| crystal | system | method | remark | Bader charge of that O [e] |
|---|---|---|---|---|
| interstitial O in amorphous In-Ga-Zn oxide (In:Ga:Zn = 4:1:1) | charge -1, with O bonded to Zn at 2.03 Å, Ga at 2.07 Å, In at 2.15 Å | DFT (r2SCAN) | a learned potential made the glass | -0.96 |